formula  space group  system  theory  average distance between the defect O atom and 4 neighboring Ca atoms [Å]  net μ_spin [μB]
CaF2 (calcium fluoride)  Fm-3m  oxygen atom occupying a fluorine lattice site, tetrahedral T_d center with net charge -1  r²SCAN  2.215  0